Calculated properties

We ran BLYP+U on CmCl3 in P63/m and found that its net magnetization is 1.8 μB/atom.

When Ni5Cu4 in I4/mmm, #139 is calculated with HSE06 (remark: doubtful: the run may have ended in a false, metastable or unconverged electronic or spin state), the net magnetization is 0.4 μB/atom.

When a (001) surface slab of Ba2CuP2O8 (about 13 Å thick) is calculated with EV93 (remark: not the ground state), the net magnetization is 0.1 μB/atom.

When a (010)-oriented surface of Ba2RuO2Se2 in C2/m, #12 (8.0 Å film) is calculated with HSE12s, the net magnetization is 0.3 μB/atom.

We ran N12 on RuNi2Pt2Pd in I-4m2, #119 and found that its net magnetization is 0.0 μB/atom.

When Co8Fe4SiGe3 in Pm-3m is calculated with LAK, the net magnetization is 1.5 μB/atom.

When Li2UTe3 in C2/m, #12 is calculated with PBEsol, the net magnetization is 0.3 μB/atom.

We ran r2SCAN on a (001) film of NiCuTe (about 12 Å thick (on the ordered crystal's own axes), with Mn for the outermost Cu) and found that its net magnetization is 0.7 μB/atom.

When Co3Ni2Ag3 in Cmmm is calculated with PBEsol, the net magnetization is 0.8 μB/atom.

When MgZnPbMnO6 in R3, #146 is calculated with HLE16, the net magnetization is 0.3 μB/atom.

We ran r2SCAN on AlPtNi12Cu2 in I4/mmm and found that its net magnetization is 0.4 μB/atom.

We ran HISS on a (11-20)-oriented surface of Co3NiCu2 in P-6m2, #187 (3.7 Å film) and found that its net magnetization is 1.2 μB/atom.

When the (100) surface of MnCo3 in I4/mmm (5.2 Å film) is calculated with r2SCAN, the net magnetization is 2.3 μB/atom.

We ran r2SCAN on a (311)-oriented surface of L12 VPt3 (7.0 Å film) and found that its net magnetization is 0.3 μB/atom.

When the (001) surface of CrCu8 in I4/mmm (5.4 Å film) is calculated with HSE06, the net magnetization is 0.5 μB/atom.

When a (001) film of HfAg (about 13 Å thick, with Ti for the outermost Hf) is calculated with PBEsol+SOC, the net magnetization is 0.3 μB/atom.